r2SCAN predicts that MgV2P2O10 [C2/m] has a maximum local spin moment of 0.788 Bohr magnetons.
HSEsol gives an iron dopant on a nickel site (FeNi) in ytterbium nickel borocarbide [I4/mmm, #139] (25% Fe-doped) a density of electronic states g(E) within roughly 0.4 eV on either side of the Fermi level of 0.355 states/eV per atom.
r2SCAN+D3(BJ) gives KSnFI2 [P2_1/m, #11] a V/N of 31.8 Å3/atom.
PBEsol gives the (010) face of ordered Rb0.5Na2.5As [Immm, #71] (8.9 Å thick layer) an electron affinity χ of 2.42 eV.
optB86b-vdW predicts that PtTaNbS4Se2 [Cm, #8] (remark: doubtful: it includes the strain energy of another functional's geometry) has a formation enthalpy of -0.91 eV atom⁻¹.
PBEsol predicts that the (100) face of HfNb4N5 [I4/m, #87] (3.5 Å thick layer) has a density of electronic states g(E) within roughly 0.2 eV on either side of the Fermi level of 0.385 states/eV per atom.
PET-OMat-S (machine-learned potential) gives Co8Ni3 [C2/m, #12] a formation enthalpy of 0.01 eV atom⁻¹.
HSE12 predicts that the (11-20) surface of Ni2Au3CuSn6 [P-31m] (10.7 Å film) (remark: doubtful) has a density of electronic states g(E) within roughly 0.2 eV on either side of the Fermi level of 0.381 states/eV per atom.
HISS predicts that the (11-20) surface of YTlSSe [P63mc] (4.0 Å film) has a VBM depth below vacuum of 6.23 eV.
PBEsol predicts that W substituting for V (site 2 of 4) in HfTa3V4C8 [Pm] (1 in 8) has a density of electronic states g(E) within roughly 0.4 eV on either side of the Fermi level of 0.409 states/eV per atom.
r2SCAN gives the (010) face of ordered Mg0.4Zn0.6S0.8Se0.2 [Cm, #8] (7.8 Å thick layer) an electron affinity χ of 3.13 eV.
mBEEF predicts that the (001) face of Sc2Ti2CBi2 [I4/mmm, #139] (22.3 Å thick layer) has a density of electronic states g(E) within roughly 0.2 eV on either side of the Fermi level of 0.705 states/eV per atom.
r2SCAN predicts that the (110) face of MgHf4Zr5 [P4/mmm, #123] (8.9 Å thick layer) has a workfunction of 3.78 eV.
r2SCAN gives Ta2WV3C6 [P-1, #2] a density of electronic states g(E) within roughly 0.4 eV on either side of the Fermi level of 0.459 states/eV per atom.
HSE06 gives La3Au2Ag3 [P-62m, #189] a density of electronic states g(E) within roughly 0.2 eV on either side of the Fermi level of 0.627 states/eV per atom.
r2SCAN predicts that the (100) face of disodium cyanamide [C2/m, #12] (11.8 Å thick layer) has a calculated bandgap of 2.90 eV.
r2SCAN predicts that a neutral vacancy on the oxygen sublattice (VO) (site 1 of 2) in WPO4F [C2/c, #15] (28-atom host supercell) has a density of electronic states g(E) within roughly 0.4 eV on either side of the Fermi level of 0.446 states/eV per atom.
HSE12+SOC gives a two-dimensional crystal of WMo2S6 [Cm, #8] (layer count 1) a calculated bandgap of 2.10 eV.
SevenNet-0 (machine-learned potential) predicts that Sr2ScBiO6 [P21/c] has a V/N of 14.4 Å3/atom.
rVV10 gives Na6TeSeH2 [Fm-3m, #225] a Voigt–Reuss–Hill shear modulus of 19.73 GPa, an isotropic Young's modulus in the Voigt–Reuss–Hill (VRH) scheme of 47.55 GPa, a mixing energy relative to Na3TeH and Na3SeH in the Pm-3m structure of 7.251 meV/atom, a Hill-averaged Poisson ratio of 0.205, a longitudinal acoustic velocity (polycrystalline average) of 4.297 km s⁻¹ and a transverse acoustic velocity vT in polycrystalline form of 2.618 km s⁻¹.
r2SCAN gives neutral antisite bismuth on the tin sublattice (BiSn) in Hf4SnC2Bi [P-6m2, #187] (32-atom host supercell) a mean outward displacement of first-shell atoms from the defect site of 0.013 angstrom and a greatest distance moved by any host atom of 0.027 angstrom.
r2SCAN gives Ti2InN [R3m] a density of electronic states g(E) within roughly 0.2 eV on either side of the Fermi level of 0.533 states/eV per atom and a Fermi-surface average of vF of 3.009 10⁵ m/s.
HSE06 gives the (010) surface of SnGe2Se2Te [Cmc21] (9.1 Å film) a calculated bandgap of 1.10 eV.
r2SCAN gives the (10-10) face of rubidium iron molybdate [P-3, #147] (4.9 Å thick layer) (remark: not the ground state; doubtful) a VBM depth below vacuum of 6.60 eV.